Computed values

1. ScIn2Fe3O9 (Cmc2_1): r²SCAN maximum site-projected spin moment 4.040 μ_B
2. Cs2Rb4Co2O5 (P42/mnm): r²SCAN maximum site-projected spin moment 2.450 μ_B
3. CoMoS2Se2, nanosheet, uniaxial ΔL/L_0 = -1.5% along the in-plane direction orthogonal to a shortest lattice vector: HSE06 maximum site-projected spin moment 1.750 μ_B
4. Zr6Co6CuZn16 (Fm-3m): PBE maximum site-projected spin moment 0.370 μ_B
5. Sr2CoSbO6 (C2/m): PBE+U maximum site-projected spin moment 3.060 μ_B
6. Li6CoCl8 Suzuki phase: LDA maximum site-projected spin moment 2.377 μ_B
7. NaMnH3 (Pm-3m): PBE0 (remark: not the ground state) maximum site-projected spin moment 4.207 μ_B
8. VSnS2Se2 (P3m1): LDA maximum site-projected spin moment 1.121 μ_B
9. Ni20Ga3B6 (Fm-3m): PBE maximum site-projected spin moment 0.000 μ_B
10. La2Co3Si2 (P2_1/c): PBE maximum site-projected spin moment 0.280 μ_B
11. KMnSO4 (Pnma): PBE+U maximum site-projected spin moment 4.720 μ_B
12. Co2TiWO8 (Amm2): PBE (remark: not the ground state) maximum site-projected spin moment 2.657 μ_B
13. H4CoO2BrCl (Cm): PBE+U maximum site-projected spin moment 2.727 μ_B
14. rocksalt NiO, -1.2% biaxial strain parallel to (001): PBE+U (remark: not the ground state; doubtful) maximum site-projected spin moment 1.809 μ_B; vs expt.: unstrained NiO (Fm-3m): ordered moment = 2 μB (for Ni, bulk)
15. AgFeO2 (Cmcm), +3% axial strain along [100] at fixed cross-section: vdW-DF-C09 maximum site-projected spin moment 3.825 μ_B
16. MnCoF4 (Cmmm), +1.6% axial strain along [100] at fixed cross-section: PBEsol maximum site-projected spin moment 4.488 μ_B, ΔE vs. the undeformed cell 0.999 meV atom⁻¹, uniaxial stress σ (positive in tension) 2.791 GPa
17. murdochite-type Ni6MnO8: r²SCAN (remark: not the ground state) maximum site-projected spin moment 2.534 μ_B
18. Mn3TeO6 (R-3): PBE+U (remark: not the ground state) maximum site-projected spin moment 4.533 μ_B
19. InFe3O6 (R3), -1.5% biaxial strain parallel to (0001): PBEsol maximum site-projected spin moment 3.719 μ_B, avg. in-plane stress (+ = tension) -5.194 GPa
20. α-Cr2O3: BLYP maximum site-projected spin moment 2.676 μ_B; vs expt.: ordered moment = 2.8 μB (corundum, for Cr, neutron diffraction)
21. LiMn8O16 (P1): r²SCAN maximum site-projected spin moment 3.760 μ_B
22. MgNiO2 (C2/m), +1.5% biaxial strain parallel to (001): PBE (remark: doubtful) maximum site-projected spin moment 1.451 μ_B, ΔE vs. the undeformed cell 4.217 meV atom⁻¹, avg. in-plane stress (+ = tension) 4.668 GPa
23. Sr3HfCr2O9 (C2/m): PBE+U maximum site-projected spin moment 2.090 μ_B
24. In2MnSnTe4 (I-42m): PBE maximum site-projected spin moment 3.952 μ_B